With r²SCAN+rVV10, we obtain for AgMg2InTe4 [#121] a total magnetic moment per atom of 0.00 μB per atom.
With r2SCAN, we obtain for Y4Ni3C5 [C2/m] a total magnetic moment per atom of 0.00 μB per atom.
With r2SCAN, we obtain for V2H [C2/m] a total magnetic moment per atom of 0.00 μB per atom.
Calculations on BaSr5O6 [#12] with r2SCAN yield a total magnetic moment per atom of 0.00 μB per atom.